Compound  Space group  lab value  Functional  Remark  Result
Y₂NiAlO₆  P2₁/c  -  r²SCAN+U  -  elastic constant (C46) 1.9 GPa
Nb₄FeBi₂  I4/mcm  -  DFT-r2SCAN  -  elastic constant (C11) 171 GPa; elastic constant (C12) 53.9 GPa; elastic constant (C13) 80.8 GPa; elastic constant (C33) 244 GPa; elastic constant (C44) 57.2 GPa; elastic constant (C66) 60.1 GPa
L21 LuAu₂In  -  -  DFT-r2SCAN  -  elastic constant (C11) 122 GPa; elastic constant (C12) 103 GPa; elastic constant (C44) 41.1 GPa
Nb₄Co₅Sb₅  I4̄  -  DFT-r2SCAN  -  elastic constant (C11) 266 GPa; elastic constant (C12) 95.4 GPa; elastic constant (C13) 90.9 GPa; elastic constant (C33) 285 GPa; elastic constant (C44) 78.8 GPa; elastic constant (C66) 79.7 GPa
C₁₂H₆N₂O₂S₂  P2₁/c  -  r²SCAN+rVV10  -  elastic constant (C11) 23.3 GPa; elastic constant (C12) 9.1 GPa; elastic constant (C13) 18.7 GPa; elastic constant (C22) 20.7 GPa; elastic constant (C23) 13.4 GPa; elastic constant (C33) 47.7 GPa
Ga2CrSbO8  Cmmm  -  r²SCAN+U  -  elastic constant (C11) 534 GPa; elastic constant (C12) 45.1 GPa; elastic constant (C13) 131 GPa; elastic constant (C22) 341 GPa; elastic constant (C23) 176 GPa; elastic constant (C33) 463 GPa
TaCoRuCu  Pmmm  -  DFT-r2SCAN  -  elastic constant (C44) 145 GPa; elastic constant (C55) 163 GPa; elastic constant (C66) 129 GPa
CuSeO₃  Pbca  -  DFT-r2SCAN  -  elastic constant (C11) 180 GPa; elastic constant (C12) 62.5 GPa; elastic constant (C13) 26.6 GPa; elastic constant (C22) 209 GPa; elastic constant (C23) 19.9 GPa; elastic constant (C33) 63.0 GPa
Sr₂Ag₄GaSn₃  P4̄m2  -  DFT-r2SCAN  -  elastic constant (C11) 81.0 GPa; elastic constant (C12) 34.0 GPa; elastic constant (C13) 54.0 GPa; elastic constant (C33) 84.2 GPa; elastic constant (C44) 18.7 GPa; elastic constant (C66) 19.7 GPa
SrRh₆Si₄  P6̄m2  -  DFT-r2SCAN  -  elastic constant (C11) 312 GPa; elastic constant (C12) 121 GPa; elastic constant (C13) 158 GPa; elastic constant (C33) 295 GPa; elastic constant (C44) 108 GPa
rock-salt HoTe  Fm-3m  -  r²SCAN+rVV10  -  elastic constant (C11) 189 GPa; elastic constant (C12) 16.1 GPa; elastic constant (C44) 8.2 GPa
MgNi₄Sn  F4̄3m  -  DFT-r2SCAN  -  elastic constant (C11) 208 GPa; elastic constant (C12) 126 GPa; elastic constant (C44) 57.1 GPa
Hf5MoSi4  P4/m  -  DFT-r2SCAN  -  elastic constant (C16) -3.0 GPa
Ba₂CaAl₂Ge₂  Immm  -  DFT-r2SCAN  -  elastic constant (C11) 102 GPa; elastic constant (C12) 14.8 GPa; elastic constant (C13) 18.5 GPa; elastic constant (C22) 59.7 GPa; elastic constant (C23) 19.4 GPa; elastic constant (C33) 62.9 GPa
Ca5Te3O14  Cmce  -  DFT-r2SCAN  -  elastic constant (C44) 88.0 GPa; elastic constant (C55) 72.5 GPa; elastic constant (C66) 83.8 GPa
B2 MgAg  Pm-3m  C11 87.2 GPa (beta', single crystal, 77 K), C12 59.3 GPa (beta', single crystal, 77 K), C44 51.7 GPa (beta', single crystal, 77 K)  DFT-r2SCAN  -  elastic constant (C11) 90.0 GPa; elastic constant (C12) 61.2 GPa; elastic constant (C44) 54.8 GPa
YAsTe  Pnma  -  r²SCAN+rVV10  -  elastic constant (C44) 48.7 GPa; elastic constant (C55) 42.2 GPa; elastic constant (C66) 70.7 GPa
Mn2TeSe2  Immm  -  DFT-r2SCAN  -  elastic constant (C11) 83.6 GPa; elastic constant (C12) 24.3 GPa; elastic constant (C13) 26.9 GPa; elastic constant (C22) 116 GPa; elastic constant (C23) 27.5 GPa; elastic constant (C33) 48.4 GPa
fcc Ba  -  -  DFT-r2SCAN  elastically unstable  elastic constant (C11) 6.4 GPa; elastic constant (C12) 8.2 GPa; elastic constant (C44) 8.5 GPa
Ba₃P₄O₁₃  P1  -  DFT-r2SCAN  -  elastic constant (C24) -1.0 GPa; elastic constant (C25) 0.1 GPa; elastic constant (C26) -2.4 GPa; elastic constant (C34) -18.5 GPa; elastic constant (C35) -9.9 GPa; elastic constant (C36) -2.7 GPa
Hf₃NiPd₃As₄  Pm  -  DFT-r2SCAN  -  elastic constant (C44) 57.6 GPa; elastic constant (C55) 53.2 GPa; elastic constant (C66) 76.2 GPa; elastic constant (C15) 1.3 GPa; elastic constant (C25) 1.1 GPa; elastic constant (C35) 7.5 GPa
Mg₂In₃Ga₄  P1̄  -  DFT-r2SCAN  -  elastic constant (C11) 59.7 GPa; elastic constant (C12) 45.3 GPa; elastic constant (C13) 45.0 GPa; elastic constant (C22) 53.7 GPa; elastic constant (C23) 37.7 GPa; elastic constant (C33) 62.8 GPa
MnAuO₃  P2₁/m  -  r²SCAN+U  -  elastic constant (C44) 51.8 GPa; elastic constant (C55) 95.0 GPa; elastic constant (C66) 32.6 GPa; elastic constant (C15) 30.4 GPa; elastic constant (C25) -13.9 GPa; elastic constant (C35) 62.0 GPa
Ba₂Sr₄Ca₅  C2/m  -  DFT-r2SCAN  -  elastic constant (C46) 1.4 GPa
Ba₃Cu₂O₆  I4/mmm  -  DFT-r2SCAN  -  elastic constant (C11) 162 GPa; elastic constant (C12) 95.8 GPa; elastic constant (C13) 54.5 GPa; elastic constant (C33) 168 GPa; elastic constant (C44) 41.5 GPa; elastic constant (C66) 77.3 GPa
La3MgN  Cmmm  -  r²SCAN+rVV10  -  elastic constant (C44) 33.2 GPa; elastic constant (C55) 31.8 GPa; elastic constant (C66) 20.1 GPa
Mn6CoPt  P4/mmm  -  DFT-r2SCAN  -  elastic constant (C11) 196 GPa; elastic constant (C12) 91.7 GPa; elastic constant (C13) 86.0 GPa; elastic constant (C33) 184 GPa; elastic constant (C44) 111 GPa; elastic constant (C66) 129 GPa
Ag₃GeF₉  C2/c  -  DFT-r2SCAN  -  elastic constant (C46) 2.3 GPa
Ge₄SeS₃  P1̄  -  r²SCAN+rVV10  -  elastic constant (C11) 88.5 GPa; elastic constant (C12) 13.4 GPa; elastic constant (C13) 10.7 GPa; elastic constant (C22) 99.8 GPa; elastic constant (C23) 11.8 GPa; elastic constant (C33) 48.0 GPa
Ba₃Pd₄P₄  C2/m  -  DFT-r2SCAN  -  elastic constant (C44) 30.1 GPa; elastic constant (C55) 42.6 GPa; elastic constant (C66) 36.3 GPa; elastic constant (C15) -1.8 GPa; elastic constant (C25) 2.3 GPa; elastic constant (C35) -1.9 GPa
Ba8Rh2F  C2/m  -  r²SCAN+rVV10  -  elastic constant (C11) 21.1 GPa; elastic constant (C12) 3.8 GPa; elastic constant (C13) 1.9 GPa; elastic constant (C22) 21.4 GPa; elastic constant (C23) 8.2 GPa; elastic constant (C33) 19.6 GPa
Mo₃MnB₃  Cmcm  -  DFT-r2SCAN  -  elastic constant (C11) 474 GPa; elastic constant (C12) 185 GPa; elastic constant (C13) 176 GPa; elastic constant (C22) 497 GPa; elastic constant (C23) 188 GPa; elastic constant (C33) 484 GPa